First-principles data

According to HSE06 ΔSCF on r²SCAN+rVV10 geometries, an O atom (bonded to C and Hf, and to Si of the surface) of intact adsorbed Hf(MeCp)2Me(OMe) on dried amorphous SiO<sub>2</sub> surface with strained, exposed Si and a free OH density of 1.4 nm⁻² (coverage = 0.69/nm2) (remark: its lab check passed, but had no case like this; one small patch, and a learned potential made the glass; the surface is metastable, as it has a lower form) has an O 1s BE (vs. E<sub>vac</sub> of the adsorbate-free surface, one-point calibration to experiment) of 538.34 eV and an O 1s CLS relative to the substrate component of 0.19 eV.